1. Hf2ZrSe6 (C2/m): r²SCAN + spin-orbit coupling (remark: The undoped crystal's own electrons and holes change the coefficient by 10 μV/K or more up to 10¹⁸ per cm³ at 600 K and up to 10¹⁹ at 900 K, and the second set's often at heavier doping and lower temperature too. Those values hang on the gap, and on giving electrons and holes the same relaxation time. r2SCAN usually makes a gap too narrow. HSE06 gives these bands a gap of 0.77 eV) undoped Seebeck coefficient (third, 900 K) -32 μV/K
2. tetragonal Mg6CdZnO8 (P4/mmm): r²SCAN + spin-orbit coupling undoped Seebeck coefficient (900 K) -331 μV/K
3. rhombohedral YInSe2 (R-3m): HSE06 + spin-orbit coupling undoped Seebeck coefficient (a, 600 K) 167 μV/K, undoped Seebeck coefficient (a, 900 K) 70 μV/K, undoped Seebeck coefficient (c, 600 K) 809 μV/K, undoped Seebeck coefficient (c, 900 K) 544 μV/K
4. SrYAgTe2Se (Cmcm): HSE06 + spin-orbit coupling undoped Seebeck coefficient (a, 600 K) -91 μV/K, undoped Seebeck coefficient (b, 600 K) 234 μV/K, undoped Seebeck coefficient (c, 600 K) -83 μV/K